DFT results

We ran r2SCAN+D3(BJ)-ATM on HgMg2S3 in No. 43 and found that its theoretical widest gap near the Fermi level is 2.197 eV and its theoretical gap between filled and empty levels is 2.197 eV. We ran r2SCAN on S replacing O (4-fold site) in ZnCa2O3 in No. 36 (1 in 24) and found that its theoretical widest gap near the Fermi level is 2.582 eV and its theoretical gap between filled and empty levels is 2.582 eV. When anti-K2NiF4-type K4OBr2 is calculated with LAK, the theoretical widest gap near the Fermi level is 1.093 eV and the theoretical gap between filled and empty levels is 1.093 eV. We ran LDA on Pb replacing Al in AlZn2CuTe4 in No. 121 (1 in 5) and found that its theoretical widest gap near the Fermi level is 0.653 eV and its theoretical gap between filled and empty levels is 0.000 eV.